Calculated properties

scheelite zirconium orthogermanate was studied in derived from a search for surface states (r2SCAN), where its semilocal E<sub>g</sub>(surface)/E<sub>g</sub>(bulk) equals 98 %. rhombohedral Au1 Cs2 Zn1 (No. 160) was studied in rev-vdW-DF2, where its V/N equals 46.1 Å^3/atom. the (110) cubic ordered W<sub>0.875</sub>Mo<sub>0.125</sub> surface (No. 229) was studied in the study of adsorption in HSE06 (starting from r2SCAN's structures), where its ΔE<sub>ads</sub>(CO) at the HSE06 level equals -2.088 eV. ScZr3TaC5 (R3m) was studied in r2SCAN meta-GGA, where its total magnetic moment per atom equals 0.00 μ_B/atom. Within r2SCAN meta-GGA, the He<sub>i</sub> defect in tetragonal Nb8 Ni2 Pd1 Sb4 (No. 121) is found to have a binding energy of an extra helium atom to the host lattice of -1.43 eV, a relaxation volume Ω<sub>rel</sub> of an interstitial helium atom of 4.4 Å³ and a total magnetic moment of the cell with one extra He atom relative to the pristine cell of 0.00 Bohr magnetons. zincblende aluminium arsenide (No. 216) was studied in G₀W₀@r2SCAN, before the exciton, where its one-shot GW bandgap before subtracting the exciton binding energy equals 2.44 eV. Within r2SCAN+U, monoclinic Fe1 O6 V2 (No. 15) is found to have a mass per unit volume of 3.43 g/cc and a decomposition energy (negative if stable) of 15 meV atom⁻¹. Within r2SCAN meta-GGA, tetragonal In3 Sr5 (No. 140) is found to have a compression modulus of 24 GPa.